Task: estimate the r2SCAN+D3(BJ) result for Sn2Al3RhTi3 (P-62m).
Answer: DOS near E_F (about ±0.2 eV) 0.999 states/eV per atom

Task: estimate the r²SCAN result for SnAuSb2 (Cmmm).
Answer: DOS near E_F (about ±0.2 eV) 0.435 states/eV per atom and mean Fermi speed 9.662 10⁵ m/s

Q: What does LDA give for AlAg4 (Immm)?
A: The DOS near E_F (about ±0.2 eV) is 0.242 states/eV per atom.

Task: estimate the LDA result for LaLiZn2Al (Imm2) (on the lattice of LaPdZn2Al).
Answer: DOS near E_F (about ±0.2 eV) 0.899 states/eV per atom